* amorphous InZnO_x (In/Zn = 1/1), O atom (bonded to 1 In and 3 Zn at 1.93 to 2.10 Å), pristine, quenched model 1: HSE06 on r2SCAN geometries (remark: such values missed their lab check; a learned potential made the glass) ¹⁷O quadrupole coupling C_Q (eQV_zz/h) 1.67 MHz
* O at the coincidence interface between Ir(111) and bilayer graphene, 0.83 nm² per solute atom, 13:16 coincidence of surface unit cells, 13.9° in-plane rotation, strain in graphene of -0.5% and -0.5%: RPBE+D4 (remark: the same calculation in r2SCAN missed its lab check; an idealized interface, with no sites tried inside the graphene) Rice-Wang strengthening energy per solute atom (negative if embrittling) with the solute on the graphene fracture surface 2.69 eV
* amorphous InGaO_x (In/Ga = 1/1), O atom (bonded to 3 Ga; 3.00 Å from the defect) at interstitial H (charge +1; as a hydroxyl; nearest metals Ga at 2.3 Å, Ga at 2.3 Å, Ga at 2.5 Å, Ga at 2.9 Å and In at 3.2 Å): HSE06 on r2SCAN geometries (remark: such values missed their lab check; a learned potential made the glass) ¹⁷O quadrupole coupling C_Q (eQV_zz/h) 5.26 MHz
* columnar-ordered Sc-substituted wurtzite GaN (Sc on 50% of cation sites, filled columns parallel to the c axis), no external stress, supercell composition Ga24Sc24N48: LDA (remark: the same calculation in r2SCAN+rVV10 missed its lab check) optical dielectric constant normal to the c-axis 6.36, ε∞,∥ 6.54
* a free-standing (001) film of 2 cation layers cut from tetragonal (P42/nmc) Hf0.5Zr0.5O2, indexed on a 3.6 × 3.6 × 5.2 Å cell, Hf and Zr in alternate planes, in-plane lattice relaxed, with areas as cut, bare, held to its symmetry: HSE06 on r2SCAN+rVV10 geometries (remark: this method missed its lab check; keeps its phase only while its symmetry is held; the k-mesh can miss a band edge) bulk-referenced ionization potential (average of the two surfaces) 8.74 eV
* polar orthorhombic HfO2 [Pca2_1], hydrogen at an interstitial site, lowest-energy configuration for each charge state: DD-r2SCAN (remark: not checked against measurements) lowest eigenvalue of the elastic dipole tensor in charge state +1, with the Fermi level at the VBM (positive for lattice expansion) -2.1 eV, intermediate principal double-force moment of the defect (elastic dipole, positive = expansive), charge +1, Fermi level at the top of the valence band 3.4 eV, highest elastic dipole principal value for the defect with charge +1, Fermi level at the top of the valence band (expansion positive) 5.3 eV
* TiN [Fm-3m], free-standing 1.83 nm thick (111) film, 15 atomic layers, both faces Ti-terminated, 300 K, current along [1-21]: r2SCAN (remark: not checked against measurements; magnetic here, unlike the bulk, perhaps spuriously) ballistic conductance normalised to width 14.2 G₀/nm, ballistic conductance per unit cross-sectional area 0.601 ×10¹⁵ S/m², ballistic conductance per unit area relative to bulk 0.469, σ/σ_bulk (same constant τ) 0.265, majority-spin fraction of the ballistic conductance 43 %
* OH-terminated amorphous SiO2 (4.1 OH nm⁻²), reaction OH* + BuSH → SBu* + H2O (BuSH = butanethiol), 1.45 nm² supercell, gas pressure 10 Pa: transition-state theory on optB88-vdW//r2SCAN+rVV10 (remark: r2SCAN+rVV10 missed its lab check on sticking probabilities; one patch of a glass that a learned potential made; the slab has a lower form) base-10 logarithm of the per-site net rate in s⁻¹ at 150 °C, assuming no competing reactions -7.2, base-10 logarithm of the per-site net rate in s⁻¹ at 250 °C, assuming no competing reactions -6.1, base-10 logarithm of the per-site net rate in s⁻¹ at 350 °C, assuming no competing reactions -5.3, base-10 logarithm of the per-site net rate in s⁻¹ at 450 °C, assuming no competing reactions -4.7
* Ni3Sn-type MoRh3, crystal structure from r2SCAN: r2SCAN + Boltzmann transport with a constant relaxation time (remark: this method missed its lab check on Hall coefficients for a constant mean free path) weak-field ordinary Hall coefficient at 295 K with the magnetic field along the a axis 3.10 ×10⁻¹⁰ m³/C, weak-field ordinary Hall constant at 295 K for a c-axis field (positive if hole-like) 6.58 ×10⁻¹⁰ m³/C, orientation-averaged normal Hall coefficient at 295 K (low field, negative for n-type conduction) 4.26 ×10⁻¹⁰ m³/C
* Ru substituting for Al at the Σ5 (310)[001] symmetric tilt grain boundary in θ-CuAl2, areal solute density 1/0.91 nm⁻²: PBEsol (remark: not checked against measurements) solute binding energy at the most stable site relative to a substitutional site in bulk CuAl2, negative if bound -0.71 eV
* clean Co(0001), reaction [C2H3O2]* + Ru(tmm)(CO)3 → [C2H3O2]Ru(tmm)(CO)2* + CO (Ru(tmm)(CO)3 = tricarbonyl(trimethylenemethane)ruthenium) at a full inhibitor layer of acetic acid (bound by AcOH → C2H3O2* + ½ H2; 6.8 per nm²), less one molecule per cell,, 1.47 nm² supercell, gas pressure 10 Pa: transition-state theory on optB88-vdW//r2SCAN+rVV10 (remark: not checked against measurements; an upper limit; from a constrained structure, not a true saddle; the true top may be higher; with estimated vibrations) log10 of the rate constant from the adsorbed state in s⁻¹ at 250 °C -4.3
* removal of one iodine atom from an isolated TaI2 molecule to leave TaI: CCSD(T)//ωB97X-D3(BJ) (remark: not checked against measurements; includes a large, rough spin-orbit shift; a ground state's spin is unsure) ΔE_diss(0 K) 4.00 eV